At the r²SCAN+D3(BJ)-ATM level, Sc3RhGa2(110) (space group P4/mmm) (4.6 Å thick film) shows a surface energy of 1.57 J/m².

At the HSE06 level, the (11-20) surface of Ga5P2Sb3 (space group R3m) (4.1 Å film) (remark: doubtful: it includes the strain energy of another functional's geometry) shows a surface energy of 0.40 J/m².

At the r²SCAN level, RbScS2(11-20) (space group R-3m) (9.5 Å thick film) shows a surface energy of 0.57 J/m².

According to r²SCAN, the (0001) surface of ZrZn3 (space group P63/mmc) (10.8 Å film) has a surface energy of 1.57 J/m².

According to BEEF-vdW, In6GaSn2(100) (space group C2/m) (6.2 Å thick film) (remark: doubtful: it includes the strain energy of another functional's geometry) has a surface energy of 0.35 J/m².

At the HSE06 level, L12 Pt3In(111) (11.5 Å thick film) (remark: doubtful: it includes the strain energy of another functional's geometry) shows a surface energy of 1.43 J/m².

According to PBEsol, La3Cu2(101) (space group I4/mmm) (10.7 Å thick film) has a surface energy of 1.10 J/m².

According to r²SCAN, CoPdNi4(11-20) (space group P3m1) (3.8 Å thick film) (remark: doubtful: it includes the strain energy of another functional's geometry) has a surface energy of 2.12 J/m².

At the r²SCAN level, SrPtAl2(11-20) (space group R-3m) (4.3 Å thick film) shows a surface energy of 1.06 J/m².

At the r²SCAN level, the (10-10) surface of V2FePt6 (space group P-62m) (12.7 Å film) (remark: not the ground state) shows a surface energy of 2.14 J/m².

At the r²SCAN level, the (110) surface of Sc4Zr5 (space group I4/mmm) (13.5 Å film) shows a surface energy of 1.19 J/m².

According to SCAN+rVV10, Pd6Sb2P(10-10) (space group P-62m) (6.0 Å thick film) (remark: doubtful: it includes the strain energy of another functional's geometry) has a surface energy of 1.07 J/m².

At the r²SCAN level, Bi3SeS3(010) (space group P2_1/m) (3.8 Å thick film) shows a surface energy of 0.19 J/m².

According to r²SCAN+SOC, SrAu2AgZn2(10-10) (space group P-3m1) (7.7 Å thick film) (remark: doubtful: it includes the strain energy of another functional's geometry) has a surface energy of 1.07 J/m².

According to r²SCAN+SOC, HfZrMoIr(110) (space group F-43m) (11.5 Å thick film) (remark: doubtful: it includes the strain energy of another functional's geometry) has a surface energy of 2.42 J/m².

At the LDA level, Pb5S2SeTe2(010) (space group Imm2) (9.3 Å thick film) (remark: doubtful: it includes the strain energy of another functional's geometry) shows a surface energy of 0.29 J/m².

At the SevenNet-0 (machine-learned potential) level, TaNb6(100) (space group I4/mmm) (6.5 Å thick film) (remark: doubtful: the cells may differ in a second way, such as a distortion that only some of them made, so their differences needn't come from the stated change) shows a surface energy of 2.65 J/m².

At the PET-OMat-S (machine-learned potential) level, PdAu2(10-11) (space group R-3m) (8.6 Å thick film) shows a surface energy of 1.14 J/m².

According to BEEF-vdW, Ir2CoAl4(0001) (space group R-3m) (19.9 Å thick film) has a surface energy of 1.56 J/m².

At the r²SCAN level, ErTl(110) (space group Pm-3m) (10.6 Å thick film) (remark: doubtful: the cells may be in different spin or electronic states, so their differences needn't come from the stated change) shows a surface energy of 0.75 J/m².

At the r²SCAN level, TlSbO4(100) (space group Cmmm) (10.3 Å thick film) shows a surface energy of 1.89 J/m².

At the r²SCAN level, the (100) surface of H2MnOCl2 (space group Pnma) (4.4 Å film) shows a surface energy of 0.23 J/m².

According to r²SCAN, Ga2AlAsTe3(010) (space group Cm) (10.2 Å thick film) has a surface energy of 0.40 J/m².

At the r²SCAN level, the (100) surface of BeHgZnS3 (space group Imm2) (3.7 Å film) shows a surface energy of 0.31 J/m².

At the HSE06 level, Co2PtNi(100) (space group I4/mmm) (3.6 Å thick film) (remark: doubtful: it includes the strain energy of another functional's geometry) shows a surface energy of 1.74 J/m².

At the r²SCAN+rVV10 level, the (100) surface of Ga2MnWO8 (space group Cmmm) (9.5 Å film) (remark: doubtful: it includes the strain energy of another functional's geometry) shows a surface energy of 2.26 J/m².

According to r²SCAN, Sc2GaSn3(001) (space group I4_1/amd) (22.6 Å thick film) has a surface energy of 0.90 J/m².

According to LDA, LaAuZn2Si(100) (space group Imm2) (12.7 Å thick film) (remark: doubtful: it includes the strain energy of another functional's geometry) has a surface energy of 1.41 J/m².

At the MACE-MPA-0 (machine-learned potential) level, L21 ZrCu2In(110) (9.0 Å thick film) shows a surface energy of 1.25 J/m².

According to r²SCAN, TaMo3(100) (space group C2/m) (7.9 Å thick film) has a surface energy of 3.57 J/m².

At the PBEsol level, BeHgS2(110) (space group I-42d) (5.8 Å thick film) shows a surface energy of 0.45 J/m².

According to vdW-DF-C09, the (110) surface of Ta3Ru2Al (space group P4/mmm) (8.4 Å film) (remark: doubtful: it includes the strain energy of another functional's geometry) has a surface energy of 2.64 J/m².